DFT results

crystal	symmetry	theory	result
Hf3S4	#65	r2SCAN	elastic constant (C44) 31.0 GPa; elastic constant (C55) 104 GPa; elastic constant (C66) 34.7 GPa
Y4RhGa3	#25	r2SCAN	elastic constant (C11) 94.7 GPa; elastic constant (C12) 66.2 GPa; elastic constant (C13) 64.5 GPa; elastic constant (C22) 93.9 GPa; elastic constant (C23) 59.3 GPa; elastic constant (C33) 112 GPa